Calculated properties

r²SCAN+rVV10 run on K2HgAs6O15 [P3], (0001) surface finished: specific surface energy = 0.15 J/m^2
r2SCAN run on LaW4B4(3 1 0) surface [No. 86] finished: specific surface energy = 2.20 J/m^2
r2SCAN run on Ti2TaB6(11-21) surface [No. 191] finished: specific surface energy = 2.72 J/m^2
r2SCAN run on CaY7Ag2Si6As4(11-26) surface [No. 160] finished: specific surface energy = 1.20 J/m^2
r²SCAN+rVV10 run on Ga4AsPS3(0 1 0) surface [No. 29] finished: specific surface energy = 0.68 J/m^2
r2SCAN run on Sr3Al10Si2 [I4/mmm], (116) surface finished: specific surface energy = 0.72 J/m^2
r2SCAN run on CaLu2O4(2 0 1) surface [No. 62] (remark: may be polar) finished: specific surface energy = 1.38 J/m^2
r2SCAN run on Hf2Ni [I4/mcm], (110) surface, no spin finished: specific surface energy = 2.21 J/m^2
r²SCAN+rVV10 run on HgCd2(11-20) surface [No. 164] finished: specific surface energy = 0.65 J/m^2
r2SCAN run on Cu2CdGe3S8(1 1 0) surface [No. 1] (remark: may be polar) finished: specific surface energy = 0.43 J/m^2
r2SCAN run on CsTiV2W8Si22N44(0 1 0) surface [No. 6] finished: specific surface energy = 0.08 J/m^2
r²SCAN+rVV10 run on SrNb2Se4(0 0 1) surface [No. 19] (remark: may be polar) finished: specific surface energy = 1.12 J/m^2